Computed values

Compound	Case	Functional	Remark	Result
H/Si0.5Ge0.5(100)-(2×1) with two H per dimer, one on each atom	C atom (in CH3; bonded to 3 H, and to Si of the surface) of reacted ZnMe2 (split into CH3Zn (on Ge) and CH3 (on Si)), surface concentration Γ = 0.82 nm⁻²	PBEsol ΔSCF on r2SCAN+rVV10 geometries	its lab check passed, but had no case like this; one random arrangement of the alloy; other products may be lower	C 1s binding energy (referenced to the vacuum level of the adsorbate-free surface, calibrated to one measured line) 288.94 eV
reaction CH2CH* → C2H2* + H* on Al-terminated D023-ZrAl3(110)	-	harmonic transition-state theory on rev-vdW-DF2	this method missed its lab check on barriers	decadic logarithm of the forward rate coefficient in s⁻¹ at 200 °C 5.4; decadic logarithm of the forward rate coefficient in s⁻¹ at 300 °C 6.7; decadic logarithm of the forward rate coefficient in s⁻¹ at 400 °C 7.5; log10 of the backward rate constant in site⁻¹ s⁻¹ at 300 °C and unit coverages 4.5
wurtzite-phase Al0.67Sc0.33N(0001) layer between two molybdenum (110) contacts held at the same potential	8 cation planes thick, ordered alloy with zigzag chains of the rarer cation, bcc Mo strained to fit the film, single domain, with Mg in place of all the outermost cations at its top interface, at the top electrode	LDA on r2SCAN+rVV10 geometries	the same calculation in r2SCAN+rVV10 missed its lab check; an interface reacted; includes any change in the interface's bonding	electron barrier with polarization pointing away from the electrode minus that with it pointing toward the electrode 0.60 eV
cubic yttria	Y vacancy, 6-coordinate Y site, mean Y–O bond length 2.28 Å, spin-only moments 1 μB (charge 0) and 0 μB (charge -1)	DD-r2SCAN	one charge is never the lowest (negative U); the host also self-traps holes; from an extrapolated curve; such barriers missed their lab check, and real ones can be far lower	classical hole capture barrier at charge -1 from the configuration coordinate diagram 0.21 eV
amorphous mixed oxide of indium, gallium and zinc in the atomic proportions 1:3:6	Zn atom (bonded to 4 O; 3.26 Å from the defect) at interstitial H (charge -1; as H on metal; nearest metals Zn at 1.7 Å, Ga at 1.9 Å, Zn at 2.1 Å, Ga at 2.4 Å and Zn at 2.9 Å)	DFT-r2SCAN	not checked against measurements; a learned potential made the glass; usually not the lowest form at this charge; without the cell's charged background, about 0.2 eV higher per unit of positive charge; with the core hole its sign may differ	initial-state Zn 1s core-level binding energy shift relative to the Zn average in the defect-free film -0.24 eV; initial-state Zn 1s core-level shift (CLS) from the same atom's binding energy in the pristine structure 0.02 eV
rutile SnO2(110), initially clean, with 9.3 adsorbed H per nm²	periodic surface cell, 1.29 nm² in area	r2SCAN+rVV10	a rebuilt layer, which a real surface needn't reach; sensitive to the slab's thickness	shift of the vacuum level from the unmodified surface, relative to the potential deep in the slab -2.44 eV
CuAu-I ordered In0.5Ga0.5As	Zn–Si complex (Zn_{Ga}–Si_{In}), In and Ga in alternate (001) planes (the real alloy is mostly random), charge 0, atom: Si with 4 As at 2.39 to 2.42 Å, part of the defect	DFT-r2SCAN	-	Si Bader charge q (ground state) 1.11 e
HfO2 + 6.25 at.% Y + 6.25 at.% Nb (cation basis), orthorhombic Pbca, antipolar	+2% biaxial strain relative to the polar phase's (001) plane, lowest-energy orientation for this phase, one Hf28Y2Nb2O64 SQS cell	r2SCAN+rVV10	-	effective coordination number of Y 6.8; average bond length of Y 2.278 Å; effective coordination number of Hf 6.8; average bond length of Hf 2.148 Å; effective coordination number of Nb 6.6; average bond length of Nb 2.063 Å